Calculated properties

r²SCAN run on Na5TeO6 [No. 12] finished: calculated band gap of the insulating spin channel = 3.54 eV
r2SCAN+rVV10 run on cesium beryllium vanadium sulfide (Cs2BeVS4) [No. 70] finished: calculated band gap of the insulating spin channel = 2.75 eV
r2SCAN+rVV10 run on cesium protactinium oxide (Cs6PaO6) [No. 148] finished: calculated band gap of the insulating spin channel = 2.96 eV
r2SCAN+U run on silver manganese oxide (Ag2Mn3O8) [No. 12] finished: calculated band gap of the insulating spin channel = 2.39 eV
r²SCAN run on potassium sodium actinium oxide (K2Na2AcO4) [No. 12] finished: calculated band gap of the insulating spin channel = 2.55 eV
r²SCAN run on Yb2Cu(BO3)2 [C2/m] finished: calculated band gap of the insulating spin channel = 1.95 eV
r²SCAN run on Rb5Np2O8(O2)2 [C2/m] finished: calculated band gap of the insulating spin channel = 1.22 eV
r²SCAN run on rubidium cadmium neptunium oxide (Rb2CdNpO6) [No. 225] finished: calculated band gap of the insulating spin channel = 1.14 eV